Sr2CrVO6 (Fm-3m) was studied in r²SCAN+U, where its density ρ equals 5.49 g/cm³ and its signed distance to the hull of all other phases (positive above) equals 50 meV per atom.
InGa$_{2}$P$_{3}$ (P3m1) was studied in r²SCAN+rVV10, where its density ρ equals 4.40 g/cm³, its signed distance to the hull of all other phases (positive above) equals 36 meV per atom and its E$_{coh}$ per atom equals 3.65 eV per atom.
Li$_{4}$Al$_{20}$O$_{31}$ (R3) was studied in DFT (r2SCAN), where its density ρ equals 3.58 g/cm³, its signed distance to the hull of all other phases (positive above) equals 33 meV per atom and its E$_{coh}$ per atom equals 6.18 eV per atom.
NbMo$_{2}$Al (Ama2) was studied in DFT (r2SCAN), where its density ρ equals 8.16 g/cm³, its signed distance to the hull of all other phases (positive above) equals 12 meV per atom, its E$_{coh}$ per atom equals 5.59 eV per atom and its density of states at the Fermi energy equals 0.63 per eV per atom.
Within DFT (r2SCAN), Tm$_{2}$GaSi$_{3}$ (Imm2) is found to have a density ρ of 7.26 g/cm³, a signed distance to the hull of all other phases (positive above) of 62 meV per atom and a density of states at the Fermi energy of 0.37 per eV per atom.
Within DFT (r2SCAN), LaMn$_{2}$NTe$_{2}$ (Pmmn) is found to have a density ρ of 5.71 g/cm³, a signed distance to the hull of all other phases (positive above) of 18 meV per atom and an E$_{coh}$ per atom of 4.39 eV per atom.
LaNiPO (P4/nmm) was studied in DFT (r2SCAN), where its density ρ equals 6.13 g/cm³, its signed distance to the hull of all other phases (positive above) equals -40 meV per atom, its E$_{coh}$ per atom equals 5.83 eV per atom and its density of states at the Fermi energy equals 0.33 per eV per atom.
Within DFT (r2SCAN), LaY$_{3}$BiTe$_{3}$ (Pm$\bar{3}$m) is found to have a density ρ of 6.64 g/cm³, a signed distance to the hull of all other phases (positive above) of 26 meV per atom, an E$_{coh}$ per atom of 4.67 eV per atom and a density of states at the Fermi energy of 0.54 per eV per atom.